Calculated properties

r2SCAN and HSE06 predicts that Cu2Zn3(SO4)2(OH)6·4H2O (P-1, triclinic) has a high-frequency dielectric constant ε_∞ of 2.58, a refractive index n of 1.61, a birefringence magnitude of 0.045, a sub-bandgap reflectance of 0.054, a high-frequency polarizability α_∞ of 29.5 Å³ per formula unit and a largest ω_LO among the polar modes of 3764 cm-1. HSE06 gives Co5NiO12 (P-1, triclinic) a high-frequency dielectric constant ε_∞ of 8.36, a refractive index n of 2.89, a birefringence magnitude of 1.485, a sub-bandgap reflectance of 0.236 and a high-frequency polarizability α_∞ of 30.0 Å³ per formula unit. HSE06 gives Ba3MnNb2O9 (P-3m1) a high-frequency dielectric constant ε_∞ of 4.49, a refractive index n of 2.12, a birefringence magnitude of 0.025, a sub-bandgap reflectance of 0.129 and a high-frequency polarizability α_∞ of 27.1 Å³ per formula unit. r2SCAN and r2SCAN+rVV10 predicts that AgC6F5 (Cmcm, orthorhombic) has a high-frequency dielectric constant ε_∞ of 3.03, an ε_ionic of 0.53, a refractive index n of 1.74, a birefringence magnitude of 0.307, a sub-bandgap reflectance of 0.073 and a high-frequency polarizability α_∞ of 14.5 Å³ per formula unit. HSE06 gives Ag2MgSe4Si (I-42m, tetragonal) a high-frequency dielectric constant ε_∞ of 5.86, a refractive index n of 2.42, a birefringence magnitude of 0.118, a sub-bandgap reflectance of 0.172 and a high-frequency polarizability α_∞ of 29.3 Å³ per formula unit. r²SCAN predicts that HfZr2Ni4Bi4 (I-42m) has a high-frequency dielectric constant ε_∞ of 20.4, an ε_ionic of 4.08, a refractive index n of 4.52, a birefringence magnitude of 0.054, a sub-bandgap reflectance of 0.407 and a high-frequency polarizability α_∞ of 48.5 Å³ per formula unit. HSE06 gives As2O8ScY (I-4m2, tetragonal) a high-frequency dielectric constant ε_∞ of 3.40, a refractive index n of 1.84, a birefringence magnitude of 0.130, a sub-bandgap reflectance of 0.088 and a high-frequency polarizability α_∞ of 15.7 Å³ per formula unit. HSE06 gives Ba4Nb2WO12 (R3m) a high-frequency dielectric constant ε_∞ of 4.35, a refractive index n of 2.09, a birefringence magnitude of 0.119, a sub-bandgap reflectance of 0.124 and a high-frequency polarizability α_∞ of 34.3 Å³ per formula unit. HSE06 predicts that Al3As4Ga (P-43m, cubic) has a high-frequency dielectric constant ε_∞ of 8.78, a refractive index n of 2.96, a birefringence magnitude of 0.000, a sub-bandgap reflectance of 0.245 and a high-frequency polarizability α_∞ of 31.5 Å³ per formula unit. As measured, Al0.75Ga0.25As (alloy, F-43m) has a refractive index of 3.027 (film, at 1550 nm, m-line grating coupling). r2SCAN+U and HSE06 predicts that AsNiO4 (I41md, tetragonal) has a high-frequency dielectric constant ε_∞ of 8.28, an ε_ionic of 12.8, a refractive index n of 2.88, a birefringence magnitude of 0.641, a sub-bandgap reflectance of 0.234 and a high-frequency polarizability α_∞ of 9.48 Å³ per formula unit. HSE06 gives Nd3Sb5O12 (I-43m) a high-frequency dielectric constant ε_∞ of 4.33, a refractive index n of 2.08, a birefringence magnitude of 0.000, a sub-bandgap reflectance of 0.123 and a high-frequency polarizability α_∞ of 42.3 Å³ per formula unit. HSE06 predicts that Hg2NO4 (P21/c, monoclinic) has a high-frequency dielectric constant ε_∞ of 3.99, a refractive index n of 2.00, a birefringence magnitude of 0.372, a sub-bandgap reflectance of 0.111 and a high-frequency polarizability α_∞ of 12.2 Å³ per formula unit. HSE06 gives Li2O2 (Immm, orthorhombic) a high-frequency dielectric constant ε_∞ of 2.55, a refractive index n of 1.60, a birefringence magnitude of 0.230, a sub-bandgap reflectance of 0.053 and a high-frequency polarizability α_∞ of 2.74 Å³ per formula unit. HSE06 gives MgS2Zn (Pmn21, orthorhombic) a high-frequency dielectric constant ε_∞ of 4.37, a refractive index n of 2.09, a birefringence magnitude of 0.032, a sub-bandgap reflectance of 0.124 and a high-frequency polarizability α_∞ of 10.7 Å³ per formula unit. r²SCAN gives InLaO3 (P63cm, hexagonal) a high-frequency dielectric constant ε_∞ of 4.18, an ε_ionic of 10.1, a refractive index n of 2.05, a birefringence magnitude of 0.003, a sub-bandgap reflectance of 0.118 and a high-frequency polarizability α_∞ of 9.64 Å³ per formula unit. HSE06 predicts that soluble anhydrite (CaO4S) (P6422, hexagonal) has a high-frequency dielectric constant ε_∞ of 2.28, a refractive index n of 1.51, a birefringence magnitude of 0.061, a sub-bandgap reflectance of 0.041 and a high-frequency polarizability α_∞ of 6.31 Å³ per formula unit. Measurements on it find a refractive index of 1.505 (soluble anhydrite). Measurements on CaO4S (anhydrite, Cmcm) find an electronic permittivity of 2.5 (polycrystal, optical frequencies) and a size of the birefringence of 0.044 (at 589 nm).